Simulation summary

According to r2SCAN meta-GGA, monoclinic Zn2Mn2GeO8 (space group C2/m, no. 12) has a density of 5.40 g/cm³, an energy above competing phases of 88 meV/atom and a cohesive energy of 4.56 eV/atom.
At the Boltzmann equation in r²SCAN level, orthorhombic ZnSnN2 (space group Pna21) (temperature: 300, grain: 20) shows a mean lattice thermal conductivity at 300 K by the Boltzmann equation in r2SCAN of 45.62 W/(m K), a lattice thermal conductivity in its worst direction at 300 K by the Boltzmann equation in r2SCAN of 44.58 W/(m K), a ratio of the best direction's lattice thermal conductivity to the worst's at 300 K by the Boltzmann equation in r2SCAN of 1.05, a mean width of the phonons, as a share of their frequency, at 300 K by the Boltzmann equation in r2SCAN of 0.40 %, a share of the lattice thermal conductivity that is tunnelling between modes at 300 K by the Boltzmann equation in r2SCAN of 0.00 % and a mean lattice thermal conductivity in r2SCAN at 300 K in grains of 20 nm of 7.3 W/(m K).
At the r²SCAN+U level, orthorhombic PbCu2WO6 (space group Cmcm, no. 63) shows a formation energy of -1.45 eV/atom.
At the HSE06 hybrid DFT level, monoclinic Li4Al8Nb3VN16 (space group P21, no. 4) shows a computed least direct gap of 3.41 eV.